reaction of SiH3N(CH3)2 with SiH2Cl2 to form CH3N(CH3)SiH2SiHCl2 and H2 in the gas phase by CCSD(T)//ωB97X-D3(BJ) (remark: not checked against measurements) => enthalpy barrier at 298 K with respect to the free reactants on the singlet potential energy surface 232.3 kJ mol⁻¹
gas-phase reaction RuO4 + SiH3NHSiH3 → RuO3(N(SiH3)2)(OH), second reactant: a molecular model of an imide bridge; surface modeled: silicon nitride by ωB97M-V//ωB97X-D3(BJ) (remark: not checked against measurements; spin-contaminated; part of the path wasn't followed, so the barrier may be higher) => enthalpy barrier at 298 K with respect to the free reactants on the singlet potential energy surface 135.2 kJ mol⁻¹
gas-phase reaction SiCl3(CH2CH2CH3) + Si(OH)(CH3)(OSiH3)2 → Si(CH3)(OSiH3)2(OSiCl2(CH2CH2CH3)) + HCl, second reactant: a molecular model of a silanol beside a methyl; surface modeled: a low-k organosilicate by PBE0-D3(BJ)//ωB97X-D3(BJ) (remark: not checked against measurements; part of the path wasn't followed, so the barrier may be higher) => enthalpy barrier at 298 K with respect to the free reactants on the singlet potential energy surface 40.4 kJ mol⁻¹
gas-phase reaction Ru(EtCp)Et(CO)2 → Ru(EtCp)H(CO)2 + C2H4 by CCSD(T)//PBE0-D3(BJ) (remark: not checked against measurements) => ΔH‡ (298 K), one step 196.4 kJ mol⁻¹
the gas-phase oxidative addition Rh(CH2CHCH2)(CO) + H2O → RhH(CH2CHCH2)(OH)(CO) by CCSD(T)//ωB97X-D3(BJ) (remark: the same calculation in ωB97M-V missed its lab check on activation energies; its basis overbinds saddles with such heavy atoms, so the barrier is probably too low) => enthalpy barrier at 298 K with respect to the free reactants on the singlet potential energy surface 40.9 kJ mol⁻¹
the gas-phase reaction Ru(cyclo[CHCHCHCHN])(EtCp) + Si(OH)4 → Ru(cyclo[CHCHCHCHN])(OSi(OH)3) + EtCpH, second reactant: a molecular model of a silanol, in a model with no Si-H; surface modeled: silica; EtCpH: 1-ethylcyclopentadiene by PW6B95-D3(BJ)//ωB97X-D3(BJ) (remark: not checked against measurements; the saddle lies below the separated products) => enthalpy barrier at 298 K with respect to the free reactants on the singlet potential energy surface 177.3 kJ mol⁻¹
gas-phase reaction Zn(iPr-amd)(C2H5) → ZnH(iPr-amd) + C2H4, iPr-amd: N,N'-diisopropylacetamidinate by r²SCAN-D4//PBE0-D3(BJ) (remark: the same calculation in ωB97M-V missed its lab check on main-group barriers) => enthalpy of activation at 298 K for a single step 172.8 kJ mol⁻¹
gas-phase reaction HfCl4 + SiF(OSiH3)3 → HfCl3F + SiCl(OSiH3)3, second reactant: a molecular model of a fluoride; surface modeled: silica by r²SCAN-D4//ωB97X-D3(BJ) (remark: not checked against measurements; another of the model's groups binds in the highest saddle, which may lie too low) => enthalpy barrier at 298 K with respect to the free reactants on the singlet potential energy surface 44.1 kJ mol⁻¹
gas-phase reaction Lu(OEt)3 → LuH(OEt)2 + MeCHO by ωB97M-V//PBE0-D3(BJ) (remark: not checked against measurements; the saddle lies below the separated products) => ΔH‡ (298 K), one step 125.4 kJ mol⁻¹, activation Gibbs energy ΔG‡ at 298 K and 1 bar for a single step 132 kJ mol⁻¹, activation Gibbs energy ΔG‡ at 500 K and 1 bar for a single step 136 kJ mol⁻¹, activation Gibbs energy ΔG‡ at 700 K and 1 bar for a single step 139 kJ mol⁻¹
gas-phase reaction Mn(EtCp)2 + NH3 → Mn(EtCp)(NH2) + EtCpH by r²SCAN-D4//PBE0-D3(BJ) (remark: not checked against measurements; the functionals disagree widely; a ground state's spin is unsure; the products need a change of spin; the barrier from the reactants' complex may be much higher) => Δ‡H (one step, 298 K, from separated reactants) 155.6 kJ mol⁻¹
reaction of MoO2Cl2 with SiH4 to form MoO2(SiH3)Cl and HCl in the gas phase by PBE0-D3(BJ)//ωB97X-D3(BJ) (remark: not checked against measurements) => enthalpy barrier at 298 K with respect to the free reactants on the singlet potential energy surface 145.5 kJ mol⁻¹
gas-phase reaction SiH2Br2 + NH3 → SiHBr2(NH2) + H2 by ωB97M-V//PBE0-D3(BJ) (remark: not checked against measurements; the barrier from the reactants' complex may be much higher) => Δ‡H (one step, 298 K, from separated reactants) 144.4 kJ mol⁻¹, activation Gibbs energy ΔG‡ at 298 K and 1 bar for a single step, with separated reactants as the zero of energy 187 kJ mol⁻¹, activation Gibbs energy ΔG‡ at 500 K and 1 bar for a single step, with separated reactants as the zero of energy 216 kJ mol⁻¹, activation Gibbs energy ΔG‡ at 700 K and 1 bar for a single step, with separated reactants as the zero of energy 245 kJ mol⁻¹
the gas-phase reaction Ba(NEtMe)2 → BaH(NEtMe) + MeN=CHMe by r²SCAN-D4//PBE0-D3(BJ) (remark: not checked against measurements; the saddle lies below the separated products) => ΔH‡ (298 K), one step 89.5 kJ mol⁻¹
gas-phase reaction Zn(NEtMe)2 + H2O → Zn(NEtMe)(OH) + HNEtMe by ωB97M(2)//PBE0-D3(BJ) (remark: not checked against measurements; the saddle lies below the separated products; the reactants first form a complex; the barrier from the reactants' complex may be much higher) => Δ‡H (one step, 298 K, from separated reactants) -25.3 kJ mol⁻¹
oxidative addition RhCl(CO)(g) + CH4(g) → RhH(CH3)Cl(CO)(g) by ωB97M-V//ωB97X-D3(BJ) (remark: this method missed its lab check on activation energies) => TS enthalpy relative to isolated reactants (triplet surface, T = 298 K) 123.5 kJ mol⁻¹
the gas-phase reaction Ti(C5Me5)(OMe)3 + H2 → TiH(OMe)3 + C5Me5H by ωB97M(2)//PBE0-D3(BJ) (remark: not checked against measurements) => Δ‡H (one step, 298 K, from separated reactants) 223.0 kJ mol⁻¹
gas-phase reaction HCHO → CO + H2 by rev-vdW-DF2//PBE0-D3(BJ) (remark: the same calculation in ωB97M-V missed its lab check on main-group barriers) => enthalpy of activation at 298 K for a single step 307.4 kJ mol⁻¹
gas-phase oxidative addition MoCp2 + SiH4 → MoH(SiH3)Cp2 by ωB97M-V//ωB97X-D3(BJ) (remark: this method missed its lab check on activation energies; spin-contaminated) => enthalpy barrier at 298 K with respect to the free reactants on the singlet potential energy surface 35.3 kJ mol⁻¹
protolytic elimination of HCl from BCl3 + HCOOH to form BCl2OCHO in the gas phase by CCSD(T)//ωB97X-D3(BJ) (remark: the same calculation in ωB97M-V missed its lab check on activation energies) => enthalpy barrier at 298 K with respect to the free reactants on the singlet potential energy surface -3.6 kJ mol⁻¹
abstraction reaction In(CH3)3 + CH3 → In(CH2)(CH3)2 + CH4 in the gas phase by CCSD(T)//ωB97X-D3(BJ) (remark: the same calculation in ωB97M-V missed its lab check on activation energies; its basis overbinds saddles with such heavy atoms, so the barrier is probably too low) => enthalpic barrier at 298 K from infinitely separated reactants along the doublet reaction path 49.8 kJ mol⁻¹
the gas-phase reaction Mo(OEt)4 → MoH(OEt)3 + MeCHO by r²SCAN-D4//ωB97M-V (remark: not checked against measurements; the saddle lies below the separated products) => ΔH‡ (298 K), one step 110.9 kJ mol⁻¹
gas-phase reaction Si(nPr)Cl3 + HF → SiFCl3 + C3H8 by ωB97M-V//PBE0-D3(BJ) (remark: not checked against measurements; the barrier from the reactants' complex may be much higher) => Δ‡H (one step, 298 K, from separated reactants) 165.2 kJ mol⁻¹, activation Gibbs energy ΔG‡ at 298 K and 1 bar for a single step, with separated reactants as the zero of energy 211 kJ mol⁻¹, activation Gibbs energy ΔG‡ at 500 K and 1 bar for a single step, with separated reactants as the zero of energy 242 kJ mol⁻¹, activation Gibbs energy ΔG‡ at 700 K and 1 bar for a single step, with separated reactants as the zero of energy 273 kJ mol⁻¹
gas-phase reaction MoOF4 + cyclo[NHSiH2NHSiH2] → MoO(cyclo[NSiH2NHSiH2])F3 + HF, second reactant: a molecular model of a silazane ring of two Si; surface modeled: silicon nitride by r²SCAN-D4//ωB97X-D3(BJ) (ωB97X-V for some structures) (remark: not checked against measurements; the saddle lies below the separated products; a structure keeps a stray imaginary mode) => enthalpy barrier at 298 K with respect to the free reactants on the singlet potential energy surface 12.1 kJ mol⁻¹
the gas-phase ligand exchange NbF5 + SiH2I2 → NbF4I + SiH2FI by PW6B95-D3(BJ)//ωB97X-D3(BJ) (remark: not checked against measurements) => enthalpy barrier at 298 K with respect to the free reactants on the singlet potential energy surface 40.0 kJ mol⁻¹